DFT results

With DFT-r2SCAN, we obtain for Si (Fd-3m) with Zn on 3.12% of the Si sites (1.5×10²¹ cm⁻³) (periodic array of neutral dopants, at the undoped r2SCAN lattice) (remark: not checked against measurements) a calculated ΔEg from dopant-induced strain only of 0.004 eV.
With DFT-r2SCAN, we obtain for interstitial Pd diffusion in cobalt silicide (CoSi2) (space group No. 225) (remark: a structure wasn't relaxed in its final electronic state) a Bader charge on Pd at the saddle point of -1.07 e, a local magnetic moment on Pd in the transition state of 0 μB, a relaxation volume at the saddle point of 20.0 Å³, a shortest Pd–Si separation in the transition-state geometry of 2.29 angstrom and a shortest Pd–Co separation in the transition-state geometry of 2.71 angstrom.